NbCoGe (space group Pnma, no. 62) by r²SCAN (remark: the magnetic order is undecided) → magnetic moment 0.00 Bohr magnetons per atom
Ba2Au2Bi (space group Immm, no. 71) by r²SCAN+rVV10 → magnetic moment 0.00 Bohr magnetons per atom
ZrTaBC (space group Cmcm, no. 63) by r²SCAN → magnetic moment 0.00 Bohr magnetons per atom
Sc3InHfN5 (space group R3m, no. 160) by r²SCAN → magnetic moment 0.00 Bohr magnetons per atom
Sc5Pd4Pt5ZnSn4 (space group I-4, no. 82) by LDA → magnetic moment 0.00 Bohr magnetons per atom
Cs4Ca4La10Te15 (space group P-3m1, no. 164) by r²SCAN+rVV10 (remark: the magnetic order is undecided) → magnetic moment 0.03 Bohr magnetons per atom
CrSi63 (space group P-43m) by r²SCAN → magnetic moment 0.00 Bohr magnetons per atom
Tl4Ti3O8 (space group P-3m1, no. 164) by r²SCAN → magnetic moment 0.00 Bohr magnetons per atom
Gd7Cu16TaO32 (space group P1) by r²SCAN+U (remark: the magnetic order is undecided) → magnetic moment 0.16 Bohr magnetons per atom
La3Sb3N (space group C2/m, no. 12) by r²SCAN+rVV10 → magnetic moment 0.00 Bohr magnetons per atom
PbHg26Cd6Se32 (space group P-43m, no. 215) by r²SCAN+rVV10 → magnetic moment 0.00 Bohr magnetons per atom
Pb3Ir2S3 (space group R-3, no. 148) by r²SCAN+rVV10 → magnetic moment 0.00 Bohr magnetons per atom
MgAl4SiAs6 (space group I-42d) by r²SCAN → magnetic moment 0.00 Bohr magnetons per atom
Zr18O4N17 (space group C2/m, no. 12) by GGA-PBEsol → magnetic moment 0.00 Bohr magnetons per atom
PdPtTl2 (space group Cmcm, no. 63) by r²SCAN → magnetic moment 0.00 Bohr magnetons per atom
monoclinic TiO (space group C2/m) by r²SCAN+U → magnetic moment 0.00 Bohr magnetons per atom